* reaction of adsorbed cyclo[C(CH2CH2)CH(O)CHCHCHCH] with adsorbed O to adsorbed cyclo[C(CHCH2)CH(O)CHCHCHCH] and OH on Ru(10-15): harmonic transition-state theory on rev-vdW-DF2 (remark: this method missed its lab check on barriers; a lower path, on which other bonds change too, may exist) log10 of the forward rate constant in s⁻¹ (200 °C, per site at unit coverages) -3.3, log10 of the forward rate constant in s⁻¹ (300 °C, per site at unit coverages) -0.4, log10 of the forward rate constant in s⁻¹ (400 °C, per site at unit coverages) 1.6, log10 of the backward rate constant in s⁻¹ (300 °C, per site at unit coverages) -3.1
* surface reaction H2(ads) → 2 H(ads) on Si-terminated WSi2(112) (tetragonal phase): harmonic transition-state theory on RPBE//rev-vdW-DF2 log10 of the forward rate constant in s⁻¹ (200 °C) 2.5, log10 of the forward rate constant in s⁻¹ (300 °C) 3.7, log10 of the forward rate constant in s⁻¹ (400 °C) 4.5, log10 of the backward rate constant in s⁻¹ (300 °C, per site at unit coverages) -2.0, log10 of the reaction probability per collision from the gas (300 °C) -8.3
* Ta(NH2)Cl3(ads) → Ta(NH2)Cl2(ads) + Cl(ads) on ε-TaN(10-11) (N termination): harmonic transition-state theory on r2SCAN+rVV10//rev-vdW-DF2 (remark: the same calculation in rev-vdW-DF2 missed its lab check on barriers; no saddle was found on the path) log10 of the forward rate constant in s⁻¹ (200 °C) 13.0, log10 of the forward rate constant in s⁻¹ (300 °C) 13.1, log10 of the forward rate constant in s⁻¹ (400 °C) 13.1, log10 of the backward rate constant in s⁻¹ (300 °C, per site at unit coverages) 7.0
* decomposition of adsorbed CH3NCH to adsorbed CH3N and adsorbed CH on the Mo(110) surface: harmonic transition-state theory on RPBE//rev-vdW-DF2 log10 of the forward rate constant in s⁻¹ (200 °C) 5.2, log10 of the forward rate constant in s⁻¹ (300 °C) 6.6, log10 of the forward rate constant in s⁻¹ (400 °C) 7.6, log10 of the backward rate constant in s⁻¹ (300 °C, per site at unit coverages) -4.0
* reaction of adsorbed cyclo[C(CH)CHCHCHCH] with adsorbed O to adsorbed cyclo[C(C)CHCHCHCH] and OH on Rh(211): harmonic transition-state theory on r2SCAN+rVV10//rev-vdW-DF2 (remark: the same calculation in rev-vdW-DF2 missed its lab check on barriers; the slab's lower magnetic state isn't used) log10 of the forward rate constant in s⁻¹ (200 °C, per site at unit coverages) 5.3, log10 of the forward rate constant in s⁻¹ (300 °C, per site at unit coverages) 6.6, log10 of the forward rate constant in s⁻¹ (400 °C, per site at unit coverages) 7.6, log10 of the backward rate constant in s⁻¹ (300 °C, per site at unit coverages) 1.5
* NH3(ads) → NH2(ads) + H(ads) on Ir(111) at a NH precoverage of 7.8 nm⁻², lateral cell area: 1.03 nm²: harmonic transition-state theory on r2SCAN+rVV10//rev-vdW-DF2 (remark: the same calculation in rev-vdW-DF2 missed its lab check on clean surfaces' barriers) log10 of the forward rate constant in s⁻¹ (200 °C) 1.4, log10 of the forward rate constant in s⁻¹ (300 °C) 3.3, log10 of the forward rate constant in s⁻¹ (400 °C) 4.7, log10 of the backward rate constant in s⁻¹ (300 °C, per site at unit coverages) 4.5, log10 of the reaction probability per collision from the gas (300 °C, if the layer doesn't block it) -5.7
* reaction Me-amd* → CH3NC(CH3)NCH2* + H* on Al/Ir-terminated IrAl(110), Me-amd: N,N'-dimethylacetamidinate: harmonic transition-state theory on optB88-vdW//rev-vdW-DF2 (remark: the same calculation in rev-vdW-DF2 missed its lab check on barriers) log10 of the forward rate constant in s⁻¹ (200 °C) 6.8, log10 of the forward rate constant in s⁻¹ (300 °C) 7.9, log10 of the forward rate constant in s⁻¹ (400 °C) 8.6, log10 of the backward rate constant in s⁻¹ (300 °C, per site at unit coverages) 2.7
* SiOCH(CH2N(CH3)2)(CH3)* + H* formation from SiHOCH(CH2N(CH3)2)(CH3)* on a (111)-oriented Ni surface: harmonic transition-state theory on RPBE//rev-vdW-DF2 log10 of the forward rate constant in s⁻¹ (200 °C) 13.0, log10 of the forward rate constant in s⁻¹ (300 °C) 13.0, log10 of the forward rate constant in s⁻¹ (400 °C) 13.1, log10 of the backward rate constant in s⁻¹ (300 °C, per site at unit coverages) 9.9
* reaction Mo(C6H6)* → Mo* + C6H6* on Si-terminated hexagonal MoSi2(10-11): harmonic transition-state theory on RPBE//rev-vdW-DF2 (remark: the saddle has no imaginary mode on a rigid slab; a much lower path may exist; DFT didn't follow the whole path) log10 of the forward rate constant in s⁻¹ (200 °C) -17.0, log10 of the forward rate constant in s⁻¹ (300 °C) -11.8, log10 of the forward rate constant in s⁻¹ (400 °C) -8.2, log10 of the backward rate constant in s⁻¹ (300 °C, per site at unit coverages) 0.7
* bond scission in adsorbed CNH2 yielding CNH* + H* on the Si/Ti-terminated (131) plane of the C54 polymorph of TiSi2 (Miller indices for a < b < c): harmonic transition-state theory on r2SCAN+rVV10//rev-vdW-DF2 (remark: the same calculation in rev-vdW-DF2 missed its lab check on barriers) log10 of the forward rate constant in s⁻¹ (200 °C) 0.7, log10 of the forward rate constant in s⁻¹ (300 °C) 2.9, log10 of the forward rate constant in s⁻¹ (400 °C) 4.5, log10 of the backward rate constant in s⁻¹ (300 °C, per site at unit coverages) 4.0
* reaction Ti(N(CH3)2)4* + H* → Ti(N(CH3)2)3* + HN(CH3)2* on Al-terminated γ-TiAl(110): harmonic transition-state theory on r2SCAN+rVV10//rev-vdW-DF2 (remark: the same calculation in rev-vdW-DF2 missed its lab check on barriers; a lower path, on which other bonds change too, may exist; the slab's lower magnetic state isn't used) log10 of the forward rate constant in s⁻¹ (200 °C, per site at unit coverages) -3.4, log10 of the forward rate constant in s⁻¹ (300 °C, per site at unit coverages) -0.4, log10 of the forward rate constant in s⁻¹ (400 °C, per site at unit coverages) 1.7, log10 of the backward rate constant in s⁻¹ (300 °C, per site at unit coverages) -8.4
* reaction Ti(N(CH3)2)(NH)* → Ti(HN(CH3)2)N* on N/Ti-terminated TiN(100): harmonic transition-state theory on r2SCAN+rVV10//rev-vdW-DF2 (remark: the same calculation in rev-vdW-DF2 missed its lab check on barriers) log10 of the forward rate constant in s⁻¹ (200 °C) -9.6, log10 of the forward rate constant in s⁻¹ (300 °C) -5.5, log10 of the forward rate constant in s⁻¹ (400 °C) -2.7, log10 of the backward rate constant in s⁻¹ (300 °C) 6.6
* *AlH(CH3)2 → *AlH(CH3) + *CH3 on the Al-terminated (110) facet of Al3Ta: harmonic transition-state theory on rev-vdW-DF2 (remark: this method missed its lab check on barriers) log10 of the forward rate constant in s⁻¹ (200 °C) 8.1, log10 of the forward rate constant in s⁻¹ (300 °C) 9.0, log10 of the forward rate constant in s⁻¹ (400 °C) 9.6, log10 of the backward rate constant in s⁻¹ (300 °C, per site at unit coverages) 9.9, log10 of the reaction probability per collision from the gas (300 °C) 0.0